Computed values

[DFT-LDA] monoclinic NiCu4 (C2/m), -0.5% biaxial strain in the (100) plane: volume per atom = 10.7 Å3/atom
[DFT (PBE)] tetragonal Cu3Al (P4/mmm), -4.5% uniaxial strain along [001], other dimensions held (remark: without LO-TO splitting): top zone-centre optical mode = 313 cm-1
[r2SCAN+rVV10] BiSb3Se4Te2, sheet, -1.6% biaxial strain in its plane: electron affinity (EA) = 4.57 eV
[DFT (PBE)] monoclinic ordered Ge0.4Si0.6 (C2/m): length of lattice vector a = 20.46 Å, lattice parameter b = 3.948 Å, length of lattice vector c = 5.567 Å, density ρ = 3.522 g/cc, average nearest-neighbour interatomic distance = 2.390 Å, β (conventional cell) = 105.8 deg